First-principles data

compound & symmetry & system & functional & remark & ⁷³Ge isotropic HF parameter a [MHz] & anisotropic ⁷³Ge hyperfine coupling constant b (A∥ = a + 2b) [MHz] \\
\hline
diamond-cubic germanium & Fd-3m, cubic & P_Ge-V_Ge pair, at the measured lattice, charge -2, spin 1/2, about Cs symmetry, nucleus: Ge with 4 Ge at 2.45 to 2.46 Å, 4.29 Å from the atom with the most spin, mean of 2 alike & r²SCAN on HSE06 geometries & probably depends on the cell's size; sensitive to the k-mesh; the isotropic part lacks core polarization & -5.20 & -1.25 \\